KLaHf2O6 [Pmm2] by PET-OMat-S (machine-learned potential) → compression modulus 145 GPa
orthorhombic ordered W0.5Mo0.5N [Pmm2], +1.5% shear deformation between [001] and [100] by LDA → calculated VBM–CBM gap 0.00 eV
tetragonal HgMgSeTe [P4/mmm] by PBEsol → atomic volume 24.4 Å³/atom
TlI (thallium iodide), two-dimensional structure by r²SCAN+rVV10 → frequency of the lowest Γ-point optical mode (negative values denote imaginary frequencies) 19.65 cm⁻¹